[DFT (r2SCAN)] SiGe(100) with an YCu2 overlayer: interface energy = -0.87 J/m²
[DFT (r2SCAN)] Ga2AsP(110) with a NbAl3 overlayer: interface energy = 1.44 J/m²